Q: What does HSE06 give for HfNSnZn [Cmcm]?
A: The cell volume per atom is 18.9 Å³ per atom.

Task: estimate the r²SCAN result for AgAuRhZn₃ [I4/mmm].
Answer: transverse acoustic velocity v_T in polycrystalline form 1.923 km/s and Θ_D (elastic) 262.6 K

Task: estimate the PBEsol result for NbAu2 [Cmcm].
Answer: density of electronic states g(E) within roughly 0.2 eV on either side of the Fermi level 0.568 states/eV per atom, Hill-averaged shear modulus G_H 65.15 GPa, E_VRH 176.2 GPa, Poisson's ratio (Hill) 0.353, polycrystalline longitudinal elastic wave velocity v_l 4.240 km/s and transverse acoustic velocity v_T in polycrystalline form 2.023 km/s

Q: What does HSE06 give for Ag₂Cl₄Zn [I4̄]?
A: The theoretical widest gap in the density of states around E_F is 3.749 eV and the theoretical energy separation between the highest filled and lowest empty states is 3.749 eV.

Q: What does MS2 give for C₂Nb [P6₃/mmc] (remark: doubtful: it includes the strain energy of another functional's geometry)?
A: The ΔE_f is 0.78 eV per atom.

Task: estimate the r²SCAN result for a neutral vacancy on the N sublattice (V_N) (next to 2 Al) in Al₃In₂N₅ [C2] (supercell of 30 atoms) (remark: doubtful: the result may have an error that comes from the set-up or the analysis).
Answer: average displacement of first-nearest-neighbor atoms away from the defect site 0.134 angstrom

Task: estimate the WC result for the (11-20) surface of YPtP [P-6m2] (12.2 Å film).
Answer: density of electronic states g(E) within roughly 0.2 eV on either side of the Fermi level 0.387 states/eV per atom

Task: estimate the vdW-DF2 result for a Mo dopant on a W site (Mo_W) in Ir₃W [Pm3̄m] (1 of 8 replaced).
Answer: density of electronic states g(E) within roughly 0.4 eV on either side of the Fermi level 0.817 states/eV per atom